solid Zr(C15H39N4Si3)(NHtBu) (C15H39N4Si3 has SMILES C[Si](C)(C)[N-]CCN(CC[N-][Si](C)(C)C)CC[N-][Si](C)(C)C), molecular crystal, space group Cc, 2 formula units per primitive cell, an ordered model of a disordered crystal / rev-vdW-DF2 / average Zr–N bond length: 2.200 Å / minimum intermolecular H–H distance: 2.08 Å / nearest C–H distance between neighboring molecules: 2.88 Å / minimum intermolecular C–C distance: 3.60 Å